Computed values

TASK gives O vacancy with added S near the amorphous Al2O3/amorphous InGaZnO4 interface (0.2 Å into the amorphous InGaZnO4 from interface 1) (remark: one site in one model; a metastable level in HSE06; the glass itself may hold the carrier; its depth differs with its charge; the same calculation in HSE06 missed its lab check) an ε(+3/+2) − E_VBM, a-InGaZnO4 of 0.31 eV.
HSE06 hybrid DFT gives C on O's site near the interface of amorphous SiO2 on amorphous InGaZnO4 (2.5 Å into the amorphous InGaZnO4 from interface 2) (remark: one site in one model; a metastable level; the glass itself may hold the carrier; includes a wider rearrangement of the stack; an unsure charge correction; its depth differs with its charge; this method missed its lab check) an ε(+3/+2) − E_VBM, a-InGaZnO4 of 1.78 eV.
HSE06 hybrid DFT predicts that the Al-decorated O vacancy (2 adjacent Hf replaced with 2 Al) in the vicinity of the a-HfO2-on-a-InGaZnO4 interface (5.7 Å into the amorphous HfO2 from interface 1) (remark: one site in one model; the defect moves or rebonds away from this site; involves a charge at which the stack's own anions bond to each other; this method missed its lab check) has an ε(+3/0) − E_VBM, a-InGaZnO4 of 1.65 eV.